First-principles data

amorphous Ga-Zn oxide (Ga:Zn = 2:1), O atom (bonded to 2 Ga and 1 Zn at 1.83 to 1.98 Å), defect-free, quenched sample 3 / r2SCAN (remark: such values missed their lab check; a learned potential made the glass) / ¹⁷O NMR quadrupolar coupling parameter C_Q: 5.86 MHz / EFG asymmetry parameter η: 0.35
polar orthorhombic (Pca21) Hf0.5Zr0.5O2 with Al on 6.25% of the cation sites and H on 3.12% of the anion sites, stress-free, one quasi-random Hf15Zr15Al2O62H2 cell, single domain, axis 1 the long one and 3 along the polarization as counted from fluorite / LDA (remark: not checked against measurements) / piezoelectric modulus d33: -3.1 pm/V / piezoelectric modulus d31: -1.1 pm/V / piezoelectric modulus d32: -2.4 pm/V / piezoelectric modulus d15: -2.3 pm/V / piezoelectric modulus d24: 9.5 pm/V / effective piezoelectric coefficient d33,f of a clamped film along c: -4.32 pm/V
diamond cubic Si in Fd-3m, S on Si's site next to Sn on Si's site, charge +1, spin 1/2, about C3v symmetry, nucleus: Si with 3 Si at 2.34 to 2.35 Å and 1 S at 2.41 Å, with the most spin, mean of 3 alike / HSE06 (remark: probably depends on the cell's size; the isotropic part lacks core polarization) / isotropic ²⁹Si hyperfine parameter A_iso: -28.4 MHz / ²⁹Si anisotropic hyperfine parameter b (with A∥ = a + 2b): -12.7 MHz
the reaction TiCpCl3* → TiCpCl2* + Cl* on Al-terminated Al3Ti(110) precovered with 2.9 CH3CH(CH2)CH3 per nm², 1.4 nm² cell / optB88-vdW//rev-vdW-DF2 (remark: the same calculation in rev-vdW-DF2 missed its lab check on clean surfaces' barriers; the layer rearranges into a higher form than its reference, and a lower one may exist; the search may have missed a lower arrangement of the layer; it binds differently on the clean surface) / ΔΔE_TS (covered − clean, each vs. gas phase): 0.11 eV
reaction SnCl4(NH3)(g) + e⁻ → SnCl3(NH3)(g) + Cl⁻(g) / CCSD(T)//ωB97X-D3(BJ) (remark: not checked against measurements) / thermodynamic threshold (T = 0 K): -0.08 eV
CH3O adsorbed on the (0001) surface of ruthenium precovered with 1.3 cod per nm², 1.59 nm² cell, cod: 1,5-cyclooctadiene / r2SCAN+rVV10//rev-vdW-DF2 (remark: the same calculation in rev-vdW-DF2 missed its lab check on clean surfaces; the clean surface's cell may differ in width) / E_ads − E_ads(clean surface), positive if weaker: 0.14 eV
extra Rh atom in phosphosilicate glass with one P to eight Si, Fermi level at mid-gap / HSE06 on r2SCAN geometries (remark: not checked against measurements; the glass is a bond-switching model) / lowest-energy charge state: 1 e
beta-Ga2O3 in C2/m, In on Ga's site next to a vacancy of Ga, charge -1, spin 1, on the Ga site with 4 O at a mean 1.84 Å and the Ga site with 6 O at a mean 2.00 Å, about Cs symmetry, nucleus: Ga with 6 O at 1.97 to 2.00 Å, part of the defect, 3.78 Å from the atom with the most spin / HSE06 (remark: the isotropic part lacks core polarization) / gallium-69 hyperfine parameter along the principal axis of weakest coupling: -1.01 MHz / gallium-69 hyperfine parameter along the principal axis of second-strongest coupling: -2.10 MHz / ⁶⁹Ga A-tensor eigenvalue of largest magnitude: -2.15 MHz
a-In-Zn-O (cation ratio In:Zn = 5:1), In atom (bonded to 5 O at 2.06 to 2.30 Å) (the higher in coupling of 2 such), defect-free, quenched sample 5 / r2SCAN (remark: such values missed their lab check, which had only other elements; a learned potential made the glass) / ¹¹⁵In quadrupolar coupling constant C_Q: 216 MHz / EFG asymmetry parameter η: 0.66
gas-phase insertion reaction of GeH2 with SiCl(CH3)3 giving CH3GeH2SiCl(CH3)CH3 / CCSD(T)//ωB97X-D3(BJ) / ΔH_rxn at 298 K: -154.1 kJ/mol
sapphire (Al2O3), Co at an interstitial site (Co_i), charge +1, 2 unpaired electrons, no free-carrier scattering, 1e20 defects/cm³ / HSE06 (partly with r2SCAN force constants) + T-matrix and Boltzmann transport (remark: the same calculation in r2SCAN missed its lab check on dopants that give free carriers; the defect's scattering is probably a little low; leaves out scattering by the defect's spin or reorientation) / average rate of phonon scattering by defects at 2 THz: 1.1 ns⁻¹ / average rate of phonon scattering by defects at 3 THz: 6.6 ns⁻¹ / average rate of phonon scattering by defects at 4 THz: 31 ns⁻¹ / average rate of phonon scattering by defects at 6 THz: 200 ns⁻¹ / average rate of phonon scattering by defects at 8 THz: 140 ns⁻¹ / average rate of phonon scattering by defects at 12 THz: 150 ns⁻¹
aqueous-phase Si–H bond scission in SiH3-H by water (aided by NH3), 3 further explicit waters, etchant at 1 mol/L, an alternative to the lowest path found, associative path / PBE0-D3(BJ)/SMD//B3LYP-D4 (remark: this method missed its lab check) / ΔG‡ at 25 °C (maximum rise in G from the reactants or any prior minimum): 81.7 kJ/mol
amorphous multicomponent oxide with In, Ga and Zn cations in a mole ratio of 1:4:1, O atom (bonded to 2 Ga and 1 Zn at 1.82 to 1.90 Å), defect-free, quenched sample 4 / r2SCAN (remark: such values missed their lab check; a learned potential made the glass) / ¹⁷O NMR quadrupolar coupling parameter C_Q: 5.37 MHz / EFG asymmetry parameter η: 0.33
tetragonal SrTiO3 in I4/mcm, Os on Ti's site, net spin 2 μB at charge 0 and 1 μB at charge -1 / HISS (remark: depends on the cell's size; may include a distortion of the host itself; such barriers missed their lab check, and real ones can be far lower) / classical activation energy for electron capture at charge 0, from the CC diagram: 0.01 eV / Marcus barrier height for electron trapping at the defect with charge 0: 0.02 eV / Marcus activation energy for hole capture by the defect in charge state -1: 2.06 eV
2H-MoS2 in P63/mmc, C–C complex (C_S–C_S), 2H polytype, at the measured lattice, charge -2, D3h symmetry / r2SCAN / C-C bond distance at the defect site: 1.648 Å / total spin moment m_spin: 0 Bohr magnetons
CH3CHCH2/Ir(100) / RPBE//rev-vdW-DF2 (remark: the same calculation in rev-vdW-DF2 missed its lab check) / ΔE_ads (negative for stable adsorption): -0.69 eV / formation energy w.r.t. CH4(g) + H2(g): 2.34 eV